Q: What does LDA give for BiAlO₃ (No. 160) ((0001) in-plane biaxial strain of +0.5%)?
A: The mean electron mass is 0.25 electron masses.

Task: estimate the r²SCAN result for Nb₂TiVSe₈ (No. 12) ((001) in-plane biaxial strain of +1.5%).
Answer: calculated band gap 0.00 eV

Task: estimate the GFN1-xTB (tight binding) result for ordered GaAs₀.₈Sb₀.₂ (No. 8) (+4.5% [010] uniaxial strain, lateral dimensions fixed).
Answer: energy relative to the unstrained cell 13.77 meV/atom and uniaxial stress, positive in tension 3.738 GPa

Task: estimate the PBEsol result for WTa₃O₈ (No. 65).
Answer: density of states within about 0.4 eV of the Fermi level 0.445 states/eV per atom